DFT results

bare, unpassivated (110) InP, Sn atom (in C6H18N3Sn; bonded to 3 N) of reacted Sn(NMe2)4 (split into C6H18N3Sn (on In) and C2H6N (on P)), at a coverage of 0.68/nm²
functional: PBEsol ΔSCF on r2SCAN+rVV10 geometries
remark: its lab check passed, but had no case like this; its calibration, in a metal, may not carry over; other products may be lower
core-level Sn 3d5/2 binding energy (from the vacuum level of the adsorbate-free surface, calibrated to one measured line): 490.39 eV

bare Ge(100), with buckled dimers (p(2×2)), Sn atom (in C6H18N3Sn; bonded to 3 N, and to Ge of the surface) of the adsorbed product of the step Sn(NMe2)4 → Sn(NMe2)3* + NMe2*, coverage 0.78 per nm²
functional: HSE06 ΔSCF on r2SCAN+rVV10 geometries
remark: its lab check passed, but had no case like this; its calibration, in a metal, may not carry over; the product may have lower forms; less sure, as electrons probably drifted into a level that the hole pulls down
core-level Sn 3d5/2 binding energy (from the vacuum level of the adsorbate-free surface, calibrated to one measured line): 491.66 eV